Calculated properties

formula; space group; case; theory; remark; result
WC; P-6m2; N migration by the interstitial mechanism, at rest N takes a site of C and pushes that atom out, at the highest saddle for diffusion in three dimensions, N next to 1 C and 1 W; r2SCAN meta-GGA; rough, from a coarse k-mesh; relaxation volume 9.1 Å³
rhombohedral LaAlO3; R-3c; Sr on La's site next to interstitial H, in its lowest form at each charge; HSE06 hybrid DFT; "rough, as the host's stress is far from linear; the pair may not be bound; not checked against measurements"; "relaxation volume (charge -2, Fermi level at the valence band top) 7.1 Å³; relaxation volume (charge -2, Fermi level at the conduction band bottom) 10.1 Å³; slope of the formation energy with tensile biaxial strain in the (001) plane (charge -2, Fermi level at the valence band top) -43 meV/%; slope of the formation energy with tensile strain under uniaxial stress along [100] (charge -2, Fermi level at the valence band top, minimum over orientations) -155 meV/%; slope of the formation energy with tensile strain under uniaxial stress along [100] (charge -2, Fermi level at the valence band top, maximum over orientations) 80 meV/%"
NbAl3; I4/mmm, no. 139; He bound to the Al vacancy, symmetry-distinct Al site of lowest energy, 4 He–Nb and 8 He–Al contacts; r2SCAN meta-GGA; rough, from a coarse k-mesh; relaxation volume 1.1 Å³
Al4Ca; I4/mmm; interstitial N next to a vacancy of Ca; r2SCAN meta-GGA; probably only metastable against splitting into two defects; "relaxation volume (180-site supercell) 1.9 Å³; distance from the defect atom to the nearest Al atom 1.85 Å; distance from the N defect atom to the center of the vacant site 2.69 Å"
θ-Al2O3; C2/m, no. 12; Pd interstitial (Pd_i), in the lowest-energy configuration along its migration path; r2SCAN meta-GGA; not checked against measurements; relaxation volume (charge 0) 17.7 Å³
ZnSe; -; interstitial Se (Se_i), most favourable atomic arrangement for each defect charge; r2SCAN meta-GGA; not checked against measurements; "relaxation volume (charge +1, Fermi level at the valence band top) 33.0 Å³; relaxation volume (charge +1, Fermi level at the conduction band bottom) 43.6 Å³; slope of the formation energy with tensile biaxial strain in the (001) plane (charge +1, Fermi level at the valence band top, minimum over orientations) -167 meV/%; slope of the formation energy with tensile biaxial strain in the (001) plane (charge +1, Fermi level at the valence band top, maximum over orientations) -72 meV/%; slope of the formation energy with tensile strain under uniaxial stress along [110] (charge +1, Fermi level at the valence band top, minimum over orientations) -93 meV/%; slope of the formation energy with tensile strain under uniaxial stress along [110] (charge +1, Fermi level at the valence band top, maximum over orientations) -29 meV/%"
cubic Y2O3; -; Ge–Ca complex (Ge_Y–Ca_Y), most favourable atomic arrangement for each defect charge; r2SCAN meta-GGA; not checked against measurements; "relaxation volume (charge +1, Fermi level at the valence band top) -6.5 Å³; relaxation volume (charge +1, Fermi level at the conduction band bottom) -2.2 Å³"
Ni2Al3; P-3m1; Ar migration by the interstitial mechanism, at the highest saddle for diffusion within the (001) plane, Ar next to 8 Al and 4 Ni, host Al displaced off the lattice sites; r2SCAN meta-GGA; rough, from a coarse k-mesh; relaxation volume 20.6 Å³
sphalerite (ZnS); -; vacancy–Ag complex (V_S–Ag_Zn), most favourable atomic arrangement for each defect charge; HSE06 hybrid DFT; not checked against measurements; "relaxation volume (charge -1, Fermi level at the valence band top) -23.2 Å³; relaxation volume (charge -1, Fermi level at the conduction band bottom) -33.3 Å³; slope of the formation energy with tensile biaxial strain in the (001) plane (charge -1, Fermi level at the valence band top) 89 meV/%; slope of the formation energy with tensile strain under uniaxial stress along [110] (charge -1, Fermi level at the valence band top, minimum over orientations) 38 meV/%; slope of the formation energy with tensile strain under uniaxial stress along [110] (charge -1, Fermi level at the valence band top, maximum over orientations) 53 meV/%"
monoclinic HfO2; -; W–Mg complex (W_Hf–Mg_Hf), most favourable atomic arrangement for each defect charge; HSE06 hybrid DFT; not checked against measurements; "relaxation volume (charge -2, Fermi level at the valence band top) -1.3 Å³; relaxation volume (charge -2, Fermi level at the conduction band bottom) -1.4 Å³"
zinc-blende GaSb; F-43m; S on Sb's site, in its lowest form at each charge; HSE06 hybrid DFT; not checked against measurements; "relaxation volume (charge +1, Fermi level at the valence band top) -12.2 Å³; relaxation volume (charge +1, Fermi level at the conduction band bottom) 12.3 Å³; slope of the formation energy with tensile biaxial strain in the (001) plane (charge +1, Fermi level at the valence band top) 47 meV/%; slope of the formation energy with tensile strain under uniaxial stress along [110] (charge +1, Fermi level at the valence band top) 23 meV/%"
GaN; -; N–Fe complex (N_i–Fe_Ga), most favourable atomic arrangement for each defect charge; r2SCAN meta-GGA; not checked against measurements; "relaxation volume (charge +1, Fermi level at the valence band top) 11.3 Å³; relaxation volume (charge +1, Fermi level at the conduction band bottom) 17.0 Å³; slope of the formation energy with tensile biaxial strain in the (001) plane (charge +1, Fermi level at the valence band top) -287 meV/%; slope of the formation energy with tensile strain under uniaxial stress along [100] (charge +1, Fermi level at the valence band top, minimum over orientations) -126 meV/%; slope of the formation energy with tensile strain under uniaxial stress along [100] (charge +1, Fermi level at the valence band top, maximum over orientations) -39 meV/%"
zinc-blende GaAs; F-43m; Cu on Ga's site next to N on As's site, in its lowest form at each charge; DD-r2SCAN; the spin is unsure; "relaxation volume (charge 0) -33.4 Å³; slope of the formation energy with tensile biaxial strain in the (001) plane (charge 0) 179 meV/%; slope of the formation energy with tensile strain under uniaxial stress along [110] (charge 0, minimum over orientations) 58 meV/%; slope of the formation energy with tensile strain under uniaxial stress along [110] (charge 0, maximum over orientations) 118 meV/%"
zircon-type HfSiO4; -; Mn interstitial (Mn_i), in the lowest-energy configuration along its migration path; HSE06 hybrid DFT; not checked against measurements; "relaxation volume (charge +3, Fermi level at the valence band top) 11.6 Å³; relaxation volume (charge +3, Fermi level at the conduction band bottom) 23.5 Å³"
MgO; Fm-3m; Ga on Mg's site next to N on O's site, in its lowest form at each charge; HSE06 hybrid DFT; not checked against measurements; "relaxation volume (charge +1, Fermi level at the valence band top) 2.2 Å³; relaxation volume (charge +1, Fermi level at the conduction band bottom) 12.5 Å³"
Ta2AlC; P63/mmc; interstitial F, most stable site, F next to 3 Al and 2 Ta; r2SCAN meta-GGA; rough, from a coarse k-mesh; relaxation volume 4.1 Å³
zircon-type ZrSiO4; -; N–N complex (N_O–N_O), most favourable atomic arrangement for each defect charge; DD-r2SCAN; not checked against measurements; "relaxation volume (charge 0) 1.7 Å³; slope of the formation energy with tensile biaxial strain in the (001) plane (charge 0) 32 meV/%; slope of the formation energy with tensile strain under uniaxial stress along [100] (charge 0, minimum over orientations) -13 meV/%; slope of the formation energy with tensile strain under uniaxial stress along [100] (charge 0, maximum over orientations) 44 meV/%"
BN; F-43m, no. 216; vacancy–S complex (V_B–S_N), most favourable atomic arrangement for each defect charge; r2SCAN meta-GGA; not checked against measurements; "relaxation volume (charge -2, Fermi level at the valence band top) 9.2 Å³; relaxation volume (charge -2, Fermi level at the conduction band bottom) 8.1 Å³; slope of the formation energy with tensile biaxial strain in the (001) plane (charge -2, Fermi level at the valence band top) -352 meV/%; slope of the formation energy with tensile strain under uniaxial stress along [110] (charge -2, Fermi level at the valence band top, minimum over orientations) -232 meV/%; slope of the formation energy with tensile strain under uniaxial stress along [110] (charge -2, Fermi level at the valence band top, maximum over orientations) -122 meV/%"
hexagonal La2O3; P-3m1; Si on La's site next to Y on La's site, in its lowest form at each charge; DD-r2SCAN; not checked against measurements; "relaxation volume (charge +1, Fermi level at the valence band top) -8.1 Å³; relaxation volume (charge +1, Fermi level at the conduction band bottom) -7.6 Å³; slope of the formation energy with tensile biaxial strain in the (001) plane (charge +1, Fermi level at the valence band top) 403 meV/%; slope of the formation energy with tensile strain under uniaxial stress along [100] (charge +1, Fermi level at the valence band top) 78 meV/%"
monoclinic ZrO2; P21/c, no. 14; Y–C complex (Y_Zr–C_O), most favourable atomic arrangement for each defect charge; HSE06 hybrid DFT; not checked against measurements; relaxation volume (charge 0) 8.9 Å³
quartz (SiO2); P3221, no. 154; S–P complex (S_O–P_Si), most favourable atomic arrangement for each defect charge; DD-r2SCAN; "the pair may not be bound; not checked against measurements"; "relaxation volume (charge +2, Fermi level at the valence band top) -0.5 Å³; relaxation volume (charge +2, Fermi level at the conduction band bottom) 40.8 Å³"
beta-Ga2O3; -; Li–Ca complex (Li_Ga–Ca_Ga), most favourable atomic arrangement for each defect charge; r2SCAN meta-GGA; not checked against measurements; relaxation volume (charge 0) 13.1 Å³
InP; -; Cr substituting for In (Cr_In), most favourable atomic arrangement for each defect charge; DD-r2SCAN; -; "relaxation volume (charge 0) -11.2 Å³; slope of the formation energy with tensile biaxial strain in the (001) plane (charge 0, minimum over orientations) 12 meV/%; slope of the formation energy with tensile biaxial strain in the (001) plane (charge 0, maximum over orientations) 62 meV/%; slope of the formation energy with tensile strain under uniaxial stress along [110] (charge 0, minimum over orientations) -23 meV/%; slope of the formation energy with tensile strain under uniaxial stress along [110] (charge 0, maximum over orientations) 35 meV/%"
rutile GeO2; -; vacancy–Hf complex (V_Ge–Hf_Ge), in the lowest-energy configuration along its migration path; r2SCAN meta-GGA; "a rival form or path lies close; not checked against measurements"; "relaxation volume (charge -4, Fermi level at the valence band top) 21.0 Å³; relaxation volume (charge -4, Fermi level at the conduction band bottom) -12.0 Å³"